First-principles data

## free pair of neutral xenon and tantalum atoms, lowest state found, impact parameter b = 0, vs. E_cm
scalar-relativistic PBE0 results
remark: not checked against measurements
minimum interatomic separation R_min in a collision at 300 eV: 1.012 Å
minimum interatomic separation R_min in a collision at 1000 eV: 0.751 Å
minimum interatomic separation R_min in a collision at 3000 eV: 0.553 Å

## free pair of neutral technetium and indium atoms, lowest state found, impact parameter b = 0, vs. E_cm
scalar-relativistic Hartree-Fock results
remark: not checked against measurements
minimum interatomic separation R_min in a collision at 1000 eV: 0.703 Å
minimum interatomic separation R_min in a collision at 3000 eV: 0.502 Å